formula & case & theory & remark & minimum segregation energy over all sites, relative to a substitutional site in bulk NiSi2 (negative if bound) [eV] \\
\hline
S_Ni substitutional defect at the Σ11 (113) symmetric [1-10]-tilt grain boundary in fluorite NiSi2 & one solute per 0.72 nm² of boundary area & PBEsol & not checked against measurements; the solute relaxes over 1 Å off that site & -1.78 \\